Calculated properties

HSE06 hybrid DFT run on AgCu2Ni [P2/m] finished: density of states N(E) averaged over approximately EF ± 0.2 eV = 0.306 states/eV per atom, ⟨vF⟩ = 8.106 10⁵ m/s
DFT (PBEsol) run on VHf2S3Se3 [P3m1], on the lattice of VPt2S3Se3 finished: density of states N(E) averaged over approximately EF ± 0.2 eV = 0.310 states/eV per atom, spin polarisation near the Fermi level = 63.65 %, maximum local spin moment = 1.587 μB
HSE06 hybrid DFT run on Cu4Ni [I4/m], under biaxial strain of -1.2% in the (001) plane finished: density of states N(E) averaged over approximately EF ± 0.2 eV = 0.291 states/eV per atom, strain energy = 1.631 meV atom⁻¹, half-trace of the in-plane stress tensor (compression negative) = -1.980 GPa
MS-PBEl run on Ag3In [P6_3/mmc] finished: density of states N(E) averaged over approximately EF ± 0.2 eV = 0.298 states/eV per atom